First-principles data

Task: estimate the r2SCAN result for rhombohedral NaTaO3 (sodium tantalate) (space group R-3).
Answer: crystal density 6.525 g/cm³, mean nearest-neighbour (NN) spacing 2.002 Å, unit-cell parameter a 5.335 Å, unit-cell parameter c 15.61 Å and average distance from the Na site to its 6 nearest neighbors 2.410 Å
In experiments on NaTaO3 (perovskite type, Pnma), the density is 7.119 g/cm³ (X-ray cell volume).

Q: What does r2SCAN give for tetragonal CaRhSi5 (space group P4/mmm) (on the lattice of CaRhAl5)?
A: The DOS within ~0.2 eV of EF is 0.293 states/eV per atom.

Q: What does PBEsol give for GdScO3 (space group Pnma) (+3% uniaxial strain along [100])?
A: The lowest optical-branch frequency at the BZ center (negative for an imaginary mode) is 78.24 cm^-1.

Task: estimate the PBEsol result for RuIr5 (space group Cmmm) (+3% biaxial strain in the (001) plane).
Answer: volume per atom 14.4 A^3/atom